Simulation summary

PBE+U run on Gd₄CoPb₈ (space group Pmm2) finished: a-axis length = 4.618 Å, cell length b = 4.622 Å, unit-cell edge length c = 17.09 Å
revPBE run on ordered TaSe₁.₅S₀.₅, two-dimensional (2D) nanosheet (remark: doubtful: it includes the strain energy of another functional's geometry) finished: ΔHf = -0.8 eV per atom
PBEsol+U run on rutile CrO₂, +1.5% [001] uniaxial strain finished: average DOS within approximately ±0.2 eV of the Fermi level = 0.127 states/eV per atom, spin polarisation of the electronic states near the Fermi level = 100 %, maximum spin magnetic moment on a single atom = 2.346 Bohr magnetons
PBEsol run on NbV₃O₈ (space group Cm) finished: a-axis length = 12.03 Å, cell length b = 3.775 Å, unit-cell edge length c = 6.470 Å, crystallographic density Dx = 4.408 g/cm³, average distance from each atom to its closest neighbor = 1.844 Å, β angle of the conventional unit cell = 106.6 °
PBE run on CoNiB (space group Fmmm), at 16 GPa finished: net magnetic moment μ = 0.2 Bohr magnetons per atom
PBE run on Cs2CuF4 (space group I4/mmm) finished: atomic volume = 20 Å³ per atom
PBEsol run on Ni3Si (space group Pm-3m), at 5 GPa finished: Fermi-surface average of vF = 1.700 10⁵ m/s, free-carrier plasma energy averaged over all directions = 1.876 eV, ρ0λ averaged over transport directions = 24.02 10⁻¹⁶ Ω m²
PBE run on Li₂Cu₂SnS₄ (space group I4̄2m) finished: atomic volume = 20 Å³ per atom